Computed values

1. NaPt$_{3}$B (P6/mmm), neutral H interstitial, periodic cell with 30 atoms: r²SCAN near-Fermi-level density of states (DOS, window half-width ≈ 0.4 eV) 0.263 states/eV per atom
2. WSiC2 (P3m1), neutral C vacancy (next to 1 Si and 3 W), 36-atom cell: PBEsol near-Fermi-level density of states (DOS, window half-width ≈ 0.4 eV) 0.289 states/eV per atom
3. HfNbCN (R3m): LDA near-Fermi-level density of states (DOS, window half-width ≈ 0.4 eV) 0.319 states/eV per atom
4. Ti3W3Al2C4 (P-3m1), Hf substituting for W (3-fold site), 11.1% Hf: PBE near-Fermi-level density of states (DOS, window half-width ≈ 0.4 eV) 0.383 states/eV per atom
5. Ti$_{3}$MoN$_{2}$ (Imm2), neutral interstitial Ti, 30-atom supercell at -3% (001) epitaxial strain, {001} in tetragonal indexing: PBE near-Fermi-level density of states (DOS, window half-width ≈ 0.4 eV) 0.561 states/eV per atom
6. Pt$_{3}$ZnS$_{4}$O$_{2}$ (Amm2): r²SCAN near-Fermi-level density of states (DOS, window half-width ≈ 0.4 eV) 0.125 states/eV per atom
7. PtSeTe (P3m1), S substituting for Se, 1 in 9: PBE+D3(BJ) (remark: doubtful) near-Fermi-level density of states (DOS, window half-width ≈ 0.4 eV) 0.328 states/eV per atom
8. ScRuP (P-62m): PBE near-Fermi-level density of states (DOS, window half-width ≈ 0.4 eV) 0.377 states/eV per atom